DFT results

rev-vdW-DF2//r2SCAN+rVV10 run on CF2 adsorbed on Ge(100)-(2×1), with one Cl on each dimer atom, coverage 0.78 per nm², reacted: its C on 2 Ge, inserted into a surface bond, and in the surface 1 Ge-Ge bond opened (remark: not checked against measurements; other products may be lower) finished: energy of reactive adsorption from the gas phase, negative for exothermic adsorption = -1.74 eV